Q: What does r²SCAN give for SrGeTe2 (R-3m)?
A: The orientationally averaged effective hole mass (harmonic average) is 0.556 m₀.

Q: What does TM give for LiYRhSb (F-43m)?
A: The orientationally averaged effective hole mass (harmonic average) is 0.312 m₀.

Task: estimate the r²SCAN result for Sr2Pb (Fm-3m).
Answer: orientationally averaged effective hole mass (harmonic average) 0.542 m₀, Voigt–Reuss–Hill shear modulus 16.67 GPa, Hill Young's modulus E_H 40.98 GPa, elastic stiffness c11 54.48 GPa and elastic stiffness c12 10.59 GPa

Task: estimate the mBEEF result for Au2HgSiS3Te (Cm).
Answer: orientationally averaged effective hole mass (harmonic average) 0.458 m₀

Task: estimate the r²SCAN result for KIrTe2 (P-3m1) (remark: doubtful: two programs disagree under PBEsol).
Answer: orientationally averaged effective hole mass (harmonic average) 1.466 m₀

Task: estimate the r²SCAN result for NaSr2CsCl6 (R3) (remark: doubtful).
Answer: orientationally averaged effective hole mass (harmonic average) 3.450 m₀

Q: What does DFT-LDA give for CsKAuP (Ama2)?
A: The orientationally averaged effective hole mass (harmonic average) is 1.251 m₀.

Q: What does HSE give for Rb3AlGa2Bi3H3 (R3)?
A: The orientationally averaged effective hole mass (harmonic average) is 0.079 m₀ and the ΔH_mix relative to RbGaBiH (P3m1) and RbAlBiH (P3m1) is 1.393 meV per atom.

Task: estimate the rVV10 result for SiBiTe3 (R-3).
Answer: orientationally averaged effective hole mass (harmonic average) 0.253 m₀, Voigt–Reuss–Hill shear modulus 13.57 GPa, Hill Young's modulus E_H 34.74 GPa, elastic stiffness c11 59.24 GPa and elastic stiffness c12 19.72 GPa

Q: What does vdW-DF3-opt1 give for AsSBr (P21/m)?
A: The orientationally averaged effective hole mass (harmonic average) is 1.146 m₀.

Task: estimate the r²SCAN result for Cd4HgS5 (I-4m2).
Answer: orientationally averaged effective hole mass (harmonic average) 0.330 m₀

Task: estimate the optB88-vdW result for CaCu2SiO4 (I-42m) (remark: doubtful).
Answer: orientationally averaged effective hole mass (harmonic average) 2.789 m₀

Q: What does r²SCAN give for CsLiGa2S4 (I-4) (remark: doubtful)?
A: The orientationally averaged effective hole mass (harmonic average) is 1.192 m₀.

Task: estimate the r²SCAN result for Y2AlInO6 (P21/c) (remark: doubtful).
Answer: orientationally averaged effective hole mass (harmonic average) 2.537 m₀

Task: estimate the r²SCAN result for PbZnSe2 (Pmn21).
Answer: orientationally averaged effective hole mass (harmonic average) 0.708 m₀

Task: estimate the HLE17 result for Ag2CdO4 (I41/a) (remark: doubtful).
Answer: orientationally averaged effective hole mass (harmonic average) 6.586 m₀

Task: estimate the r²SCAN result for InGaAl2Sb4 (P-42m).
Answer: orientationally averaged effective hole mass (harmonic average) 0.136 m₀

Task: estimate the GGA-PBEsol result for Ag2Ga2S3Te (C2).
Answer: orientationally averaged effective hole mass (harmonic average) 0.247 m₀, Voigt–Reuss–Hill shear modulus 19.21 GPa, Hill Young's modulus E_H 52.34 GPa, Poisson's ratio (Hill) 0.362 and longitudinal acoustic velocity (polycrystalline average) 4.116 km/s

Q: What does r²SCAN give for BiAg2GaS4 (I-4)?
A: The orientationally averaged effective hole mass (harmonic average) is 0.738 m₀.

Q: What does r²SCAN give for RbAlSiO4 (I-4) (remark: doubtful)?
A: The orientationally averaged effective hole mass (harmonic average) is 1.918 m₀.

Task: estimate the r2SCAN+rVV10+SOC result for ScGa4AlSb6 (P3m1).
Answer: orientationally averaged effective hole mass (harmonic average) 0.135 m₀

Q: What does GGA-PBEsol give for MnPtBr6 (R-3) (remark: not the ground state)?
A: The orientationally averaged effective hole mass (harmonic average) is 1.151 m₀, the Voigt–Reuss–Hill shear modulus is 17.80 GPa, the Hill Young's modulus E_H is 44.98 GPa, the elastic stiffness c11 is 47.78 GPa, the elastic stiffness c12 is 12.98 GPa and the elastic stiffness c13 is 28.05 GPa.

Q: What does mBEEF give for K2NaInI4 (P2/m)?
A: The orientationally averaged effective hole mass (harmonic average) is 1.337 m₀.

Q: What does DFT-LDA give for CsRbTe (F-43m)?
A: The orientationally averaged effective hole mass (harmonic average) is 1.989 m₀.